Calculated properties

optB88-vdW//rev-vdW-DF2 predicts that the reaction N2H4* → NH2NH* + H* on Ru(10-15) precovered with 1.2 dmbd per nm² (1.69 nm² cell, dmbd: 2,3-dimethylbutadiene) (remark: the same calculation in rev-vdW-DF2 missed its lab check on clean surfaces' barriers; the clean surface's cell may differ in width) has a transition-state destabilization relative to the clean surface, both energies referenced to the gas (positive = less stable) of 0.10 eV.
optB88-vdW//rev-vdW-DF2 gives RuO₄ adsorbed on CsCl-type RuSi(110), Ru/Si termination, Si precoverage 14.4 nm⁻² (0.97 nm² cell) (remark: the same calculation in rev-vdW-DF2 missed its lab check on clean surfaces; the surface itself rearranges; the layer rearranges into a higher form than its reference, and a lower one may exist; it may split as it lands) an E_ads (negative if bound) of -8.21 eV and an adsorption energy difference from the bare surface (positive if weaker) of -2.96 eV.
rev-vdW-DF2 predicts that one Ga atom filling a single Ti vacancy 3.1 Å beneath the Si/Ti-terminated (210) facet of TiSi (axes b < c < a, Ga relaxes off the site) has a Δz of Ga from the topmost clean-surface atoms (positive outward) of -2.30 Å, a shift of Ga from its lattice site of 0.89 Å, a distance from the gallium atom to its nearest silicon neighbor of 2.54 Å, a distance from the gallium atom to its nearest titanium neighbor of 2.57 Å, an AIM atomic charge q_Ga of -0.06 e and a maximum host-atom displacement of 0.75 Å.
RPBE ΔSCF on r2SCAN+rVV10 geometries predicts that a C atom (bonded to 3 H, and to 3 Mo of the surface) of intact adsorbed CH3 on bare (110)-oriented molybdenum surface (coverage 0.89 per nm²) (remark: not checked against measurements) has a XPS chemical shift of C 1s vs. C bonded to 4 H in CH₄(g) (adsorbate-free surface work function added) of -2.15 eV.
r²SCAN predicts that a Mg-for-Hf substitution in hafnium oxide (HfO₂) [Pca2₁] (remark: this charge state isn't settled) has a net atomic charge of Mg from Bader analysis, defect charge state +1 of 1.77 e.
r2SCAN+rVV10 predicts that a Hf atom (bonded to 3 N, H and C, and to 3 Rh of the surface) of intact adsorbed HfCp(NMe2)3 on bare (111)-oriented rhodium surface (coverage 1.01 per nm²) (remark: partly dissociated, with a bond stretched by over 18%) has a height above the topmost non-hydrogen atom of the adsorbate-free surface of 2.4 Å.
HSE06 ΔSCF on r2SCAN+rVV10 geometries predicts that a surface Si atom (bonded to O and 2 Si, and to O of the adsorbate; 1.4 Å below the adsorbate-free surface's top heavy atom) beside reacted MoO2Cl2 (split into Cl2MoO (on O) and O (on Si)) on Si(111), with one OH on each top Si atom (coverage 0.87 per nm²) (remark: its lab check passed, but had no case like this; an idealized termination; other products may be lower) has a Si 2p3/2 BE (vs. E_vac of the adsorbate-free surface, one-point calibration to experiment) of 105.27 eV and a Si 2p3/2 BE shift from the substrate signal of 1.48 eV.
r²SCAN predicts that a Pd-for-Zr substitution in monoclinic zirconia [P2₁/c] (net spin 1 μB at charge -1 and 0 μB at charge -2, in a metastable form at charge -2) (remark: a lower electronic state was found; the host also self-traps holes; such energies were too low in their lab check) has a classical (Franck-Condon) emission energy for radiative hole capture at charge -2 of 1.76 eV and a vertical optical ionization energy, hole to the valence band, initial charge state -1 of 3.59 eV.